Simulation summary

TASK predicts that a V_O–Cl complex near the a-SiO$_{2}$/β-Ga$_{2}$O$_{3}$(-201) interface (1.0 Å into β-Ga$_{2}$O$_{3}$ from interface 1) (remark: one site in one model; shallow levels aren't counted) has a stable charge with the Fermi level at the VBM of β-Ga2O3 of 1 e and a stable charge with the Fermi level at the CBM of β-Ga2O3 of 0.00 e.